formula & symmetry & method & formation energy [eV per atom] \\
\hline
YIr2In5 & Immm & r2SCAN & -0.4 \\
Rb$_{3}$Sc(BO$_{3}$)$_{2}$ & P$\bar{3}$m1 & r2SCAN & -2.6 \\